Computed values

amorphous indium zinc oxide with an atomic In:Zn ratio of 5:1, O atom (bonded to 3 In and 1 Zn; 2.99 Å from the defect) at an O vacancy holding two H (charge +2; as one H on metal and a hydroxyl; the missing O was bonded to 4 In and 1 Zn; nearest metals Zn at 2.0 Å, In at 2.3 Å, In at 2.6 Å, In at 2.7 Å and In at 2.8 Å) by LAK on r²SCAN geometries (remark: such values missed their lab check; a learned potential made the glass; the sign means little, as η is near 1) => quadrupole coupling C_Q of ¹⁷O 1.80 MHz
amorphous multicomponent oxide with In, Ga and Zn cations in a mole ratio of 2:1:1, O atom (bonded to 2 In and 2 Zn; 2.72 Å from the defect) at an O vacancy (charge 0; the missing O was bonded to 2 In, 1 Ga and 1 Zn; nearest metals Ga at 1.7 Å, In at 2.0 Å, In at 2.2 Å, Zn at 2.2 Å and Zn at 3.1 Å) by DFT (r2SCAN) (remark: such values missed their lab check; a learned potential made the glass; it may ionize in a larger cell) => quadrupole coupling C_Q of ¹⁷O -1.70 MHz, field-gradient asymmetry η 0.56
amorphous InGaZnO4 of low density (5.24 g/cm³), O atom (of a hydroxyl; neighbours In at 2.12 Å (which has 6 O), In at 2.22 Å (5 O); H at 0.974 Å; 0.97 Å from the defect) at interstitial H (charge -1; as a hydroxyl; nearest metals In at 2.4 Å, In at 2.5 Å, Zn at 2.6 Å, Zn at 2.8 Å and Ga at 3.1 Å) by HSE06 on r²SCAN geometries (remark: such values missed their lab check; a learned potential made the glass; metals trap two of the electrons, and in HSE06 such forms are almost never as stable as charge +1; includes a lasting rearrangement of the glass; the sign means little, as η is near 1) => quadrupole coupling C_Q of ¹⁷O 6.05 MHz, field-gradient asymmetry η 0.71
amorphous multicomponent oxide with In, Ga and Zn cations in a mole ratio of 2:3:1, O atom (bonded to 3 In at 2.08 to 2.14 Å), undefected host, quenched structure no. 1 by r²SCAN with semicore states (remark: such values missed their lab check; a learned potential made the glass) => quadrupole coupling C_Q of ¹⁷O 3.22 MHz
amorphous multicomponent oxide with In, Ga and Zn cations in a mole ratio of 1:1:2, O atom (bonded to 1 Ga and 2 Zn; 3.70 Å from the defect) at an O vacancy (charge 0; the missing O was bonded to 2 Ga and 1 Zn; nearest metals Ga at 1.5 Å, Ga at 1.8 Å, Ga at 3.2 Å, Zn at 3.3 Å and Zn at 3.4 Å) by DFT (r2SCAN) (remark: such values missed their lab check; a learned potential made the glass; includes a lasting rearrangement of the glass) => quadrupole coupling C_Q of ¹⁷O 5.28 MHz, field-gradient asymmetry η 0.52
amorphous multicomponent oxide with In, Ga and Zn cations in a mole ratio of 2:2:1, O atom (of a hydroxyl; neighbours Zn at 1.99 Å (which has 4 O), In at 2.26 Å (6 O), In at 2.47 Å (4 O); H at 0.969 Å; 0.97 Å from the defect) at interstitial H (charge -1; as a hydroxyl; nearest metals Zn at 2.2 Å, In at 2.5 Å, In at 2.6 Å, Ga at 2.7 Å and Zn at 2.7 Å) by HSE06 on r²SCAN geometries (remark: such values missed their lab check; a learned potential made the glass; metals trap two of the electrons, and in HSE06 such forms are almost never as stable as charge +1; includes a lasting rearrangement of the glass) => quadrupole coupling C_Q of ¹⁷O -6.23 MHz, field-gradient asymmetry η 0.57
amorphous Ga-Zn oxide (Ga:Zn = 1:2), O atom (bonded to 1 Ga and 2 Zn; 2.93 Å from the defect) at an O vacancy holding one H (charge -1; as H on metal; the missing O was bonded to 4 Zn; nearest metals Zn at 1.6 Å, Zn at 1.8 Å, Zn at 1.9 Å, Zn at 2.1 Å and Zn at 2.9 Å) by DFT (r2SCAN) (remark: such values missed their lab check; a learned potential made the glass; it may ionize in a larger cell; metals trap two of the electrons, and in HSE06 such forms are almost never as stable as charge +1) => quadrupole coupling C_Q of ¹⁷O 5.42 MHz, field-gradient asymmetry η 0.73
amorphous indium zinc oxide with an atomic In:Zn ratio of 1:2, O atom (bonded to 2 In and 2 Zn; to 2 In and 1 Zn without the defect; 3.69 Å from the defect) at an O vacancy (charge 0; the missing O was bonded to 4 In; nearest metals In at 1.7 Å, In at 1.8 Å, In at 2.5 Å, Zn at 2.9 Å and In at 2.9 Å) by DFT (r2SCAN) (remark: such values missed their lab check; a learned potential made the glass; includes a lasting rearrangement of the glass) => quadrupole coupling C_Q of ¹⁷O 4.25 MHz, field-gradient asymmetry η 0.57
In2O3 in the amorphous state, O atom (bonded to 4 In at 2.08 to 2.27 Å), undefected host, quenched structure no. 3 by LAK on r²SCAN geometries (remark: such values missed their lab check; a learned potential made the glass) => quadrupole coupling C_Q of ¹⁷O -2.04 MHz
amorphous In-Ga-Zn oxide (In:Ga:Zn = 1:1:4), O atom (bonded to 3 In and 1 Ga; to 2 In, 1 Ga and 1 Zn without the defect; 3.10 Å from the defect) at an O vacancy holding one H (charge -1; as H on metal; the missing O was bonded to 1 In and 3 Zn; nearest metals Ga at 1.5 Å, In at 1.8 Å, Zn at 2.5 Å, Zn at 2.6 Å and Zn at 3.3 Å) by HSE06 on r²SCAN geometries (remark: such values missed their lab check; a learned potential made the glass; metals trap two of the electrons, and in HSE06 such forms are almost never as stable as charge +1) => quadrupole coupling C_Q of ¹⁷O -3.86 MHz
amorphous In-Ga-Zn oxide (In:Ga:Zn = 4:1:1), O atom (bonded to 2 In, 1 Ga and 1 Zn; 2.77 Å from the defect) at an O vacancy holding one H (charge -1; as H on metal; the missing O was bonded to 1 In and 2 Ga; nearest metals Zn at 1.7 Å, In at 1.8 Å, In at 2.3 Å, In at 2.4 Å and Ga at 3.5 Å) by LAK on r²SCAN geometries (remark: such values missed their lab check; a learned potential made the glass; metals trap two of the electrons, and in HSE06 such forms are almost never as stable as charge +1) => quadrupole coupling C_Q of ¹⁷O 3.03 MHz
amorphous multicomponent oxide with In, Ga and Zn cations in a mole ratio of 3:1:1, O atom (bonded to 3 In and 1 Zn; 3.28 Å from the defect) at an O vacancy holding one H (charge +1; as H on metal; the missing O was bonded to 3 In; nearest metals In at 2.0 Å, In at 2.1 Å, In at 2.2 Å, In at 3.2 Å and Ga at 3.6 Å) by HSE06 on r²SCAN geometries (remark: such values missed their lab check; a learned potential made the glass) => quadrupole coupling C_Q of ¹⁷O 3.69 MHz